According to r2SCAN, HfFe2Pd9 (No. 123) has a bulk modulus K of 187 GPa.

At the r2SCAN level, Y3Au3Al8 (No. 12) shows a reflectivity at 450 nm of 56 %, a reflectivity at 550 nm of 57 %, a reflectivity at 633 nm of 57 % and a reflectivity at 650 nm of 57 %.

At the r2SCAN+rVV10 level, BaPdCl4 (Pbcn) shows an average partial charge on barium by Bader partitioning of 1.64 e, an average partial charge on palladium by Bader partitioning of 0.68 e and an average partial charge on chlorine by Bader partitioning of -0.58 e.

At the r2SCAN level, MnGa2Se2S2 (No. 5) shows an elastic modulus c44 of 34.2 GPa, an elastic modulus c55 of 16.1 GPa, an elastic modulus c66 of 33.5 GPa, an elastic modulus c15 of -2.2 GPa, an elastic modulus c25 of -0.2 GPa and an elastic modulus c35 of 2.4 GPa.